When BiOsSr2O6 (space group R-3, no. 148) is calculated with PBEsol+SOC, the magnetic moment is 0.25 Bohr magnetons per atom.
We ran PBEsol on Ta2MnCuPt12 (space group I4/mmm) (-0.5% biaxial strain in the (001) plane) and found that its density of states within about 0.4 eV of the Fermi energy is 0.616 states/eV per atom, its spin polarization around the Fermi energy is 11.75 %, its largest on-site spin moment is 3.841 μB, its ΔE vs. the undeformed cell is 0.732 meV atom⁻¹ and its mean biaxial stress (tension positive) is -1.706 GPa.
We ran r²SCAN on Cd2Cu2Ba2Te5 (space group P1, no. 1) (P1-ordered, unlike-pair fraction 59%) (remark: doubtful: it includes the strain energy of another functional's geometry) and found that its energy per atom referenced to the C2/m atomic arrangement is 22.36 meV atom⁻¹.
When CaTlSbCl6 (space group P312, no. 149) is calculated with PET-OMat-S (machine-learned potential), the elastic tensor component C44 is 5.33 GPa, the Poisson's ratio from the Hill-averaged bulk and shear moduli is 0.335, the isotropic aggregate VP is 2.574 km s⁻¹, the aggregate shear-wave velocity VS is 1.282 km s⁻¹ and the Debye temperature from elastic constants is 132.1 K.
We ran PBEsol on ZnMgSSe (space group Pm, no. 6) ((001)-plane biaxial strain: -1.6%) and found that its a-axis lattice constant is 5.575 Å, its lattice parameter b is 3.916 Å, its cell parameter along the c axis is 8.087 Å, its density is 3.776 g/cm³, its mean nearest-neighbour distance is 2.383 Å and its d_min(Mg–first shell) is 2.422 Å.
When MoW3Se4Te4 (space group Cm, no. 8) is calculated with r2SCAN+D3(BJ), the enthalpy of formation is -0.38 eV/atom.
When In2Sc3YN6 (space group Amm2, no. 38) ((001)-plane biaxial strain: -1.2%) is calculated with AM05 (remark: doubtful), the conduction-band effective mass is 0.36 m_0.
We ran r²SCAN on CdLi2GeSe3Te (space group Cm, no. 8) and found that its density is 4.489 g/cm³, its mean nearest-neighbour distance is 2.473 Å, its a-axis lattice constant is 8.461 Å, its lattice parameter b is 8.307 Å, its cell parameter along the c axis is 7.229 Å and its lattice parameter β (conventional cell) is 124.9 °.
We ran PBEsol on ZnLaMg4 (space group Pmma, no. 51) and found that its density of states within about 0.4 eV of the Fermi energy is 0.558 states/eV per atom.
When RbOsF6 (space group R-3m) is calculated with r²SCAN (remark: doubtful: two programs disagree under PBEsol), the enthalpy of formation is -2.36 eV/atom.
We ran LAK on Fe3IrSi4 (space group R3) and found that its magnetic moment is 0.48 Bohr magnetons per atom.
We ran EAM (force field) on AlCu2Pd (space group P4/mmm, no. 123) (remark: doubtful: it relaxed to a cell whose proportions differ from the given one's by over 8%) and found that its minimum optical phonon frequency ω_min at the Γ point (imaginary modes negative) is 119.1 1/cm.
We ran MACE-MPA-0 (machine-learned potential) on PtCoMnMg (space group F-43m, no. 216) (at the lattice parameters of MgMnRhPt) and found that its isotropic aggregate VP is 4.106 km s⁻¹, its aggregate shear-wave velocity VS is 2.047 km s⁻¹ and its Debye temperature from elastic constants is 278.1 K.
We ran HSE06 on Be3MgSe4 (space group P-43m, no. 215) and found that its theoretical min. direct gap is 3.633 eV and its hole effective mass (harmonic mean over directions) is 0.433 m_0.
When Ru2Rh4CoCu (space group C222) is calculated with PBEsol, the density of states within about 0.2 eV of the Fermi energy is 1.308 states/eV per atom, the spin polarization around the Fermi energy is -7.01 %, the polycrystalline shear modulus in the Voigt-Reuss-Hill approximation is 141.8 GPa, the aggregate Young's modulus Y (VRH) is 362.6 GPa, the Poisson's ratio from the Hill-averaged bulk and shear moduli is 0.279 and the isotropic aggregate VP is 6.242 km s⁻¹.
We ran mTASK on La2S2Te (space group P-3m1, no. 164) and found that its theoretical electronic band gap is 3.16 eV.